At the HSE06 level, V_O with added H near the a-La2O3/a-SiO2 interface (1.8 angstroms inside the La2O3 (amorphous) from interface 1) (remark: one site in one model; the defect moves or rebonds away from this site; a lower structure may be missing; the passivant doesn't stay bonded at the defect; includes a wider rearrangement of the stack; an unsure charge correction; not checked against measurements) shows a binding energy (positive if bound) relative to interstitial H 5.5 Å into the amorphous La2O3 (Fermi level at the VBM of amorphous La2O3) of -0.51 eV and a binding energy (positive if bound) relative to interstitial H 5.5 Å into the amorphous La2O3 (Fermi level at mid-gap of amorphous La2O3) of -0.25 eV.